Q: What does r²SCAN give for ScAl₃O₆ (space group R3)?
A: The volume is 9.2 Å³/atom.

Q: What does r²SCAN give for Sr₃RuO₅ (space group P4/mbm)?
A: The volume is 14.6 Å³/atom.

Q: What does r²SCAN give for Cd₂GaC (space group P3̄1m)?
A: The volume is 18.6 Å³/atom.

Task: estimate the r²SCAN result for Sr2BiO4 (space group Pbam).
Answer: volume 16.2 Å³/atom